At the PBEsol+D3(BJ) level, Al1 Ga1 Sb2 (space group P-4m2) (remark: without LO-TO splitting) shows a maximum zone-center phonon frequency (no LO-TO splitting) of 341 cm⁻¹.
According to PBEsol, Ga2 In2 N1 Sb3 (space group R3m) has an E<sub>form</sub> of 0.1 eV/atom.